{"formula": "AlAs", "case": "(110) film, about 14 Å thick, with P for the outermost As", "xc": "PBEsol", "nearest-neighbor distance averaged over all atoms [Å]": 2.408, "thickness between the outermost atoms [Å]": 12.18, "distance from a substituted site to the nearest host atom in the film [Å]": 2.355}
{"formula": "Ta2O5", "sg": "Pmmn", "case": "(010) surface, 13.1 Å film", "measured": "Ta2O5 (phase not stated): electron affinity = 3.3 eV", "xc": "PBE", "CBM depth below vacuum [eV]": 4.6}
{"formula": "ordered Hf0.5Zr0.5S2", "sg": "P2/m", "case": "Bi replacing Hf, site fraction 1/4", "xc": "r2SCAN+D3(BJ)", "energy of substitution [eV]": 5.6}
{"formula": "Mo2WO9", "sg": "Cmmm", "xc": "r2SCAN", "Voigt–Reuss–Hill shear modulus [GPa]": 115.3, "E_Hill [GPa]": 285.7, "Poisson's ratio ν_H in the Hill approximation": 0.239, "longitudinal wave velocity of the polycrystalline aggregate [km s⁻¹]": 8.341, "v_t (polycrystal) [km s⁻¹]": 4.887, "Debye characteristic temperature from elastic data [K]": 655.7}
{"formula": "BaAu2", "sg": "P6/mmm", "case": "(11-20) face, 4.8 Å thick", "xc": "PBE", "theoretical band gap [eV]": 0.0}
{"formula": "rock-salt calcium telluride", "case": "S replacing Te, site fraction 1/16", "xc": "revPBE+D3(BJ)", "energy of substitution [eV]": -1.0}
{"formula": "ordered In0.5Ga0.5P0.5As0.5", "sg": "R3m", "case": "(11-20) face, 6.1 Å thick", "xc": "HSE06", "VBM depth below vacuum [eV]": 5.5}
{"formula": "Au3Zn", "sg": "Cmce", "case": "In substituting for Au (site 3 of 3), 8.33% In", "xc": "rSCAN", "density of states N(E) averaged over approximately E_F ± 0.4 eV [states/eV per atom]": 0.271}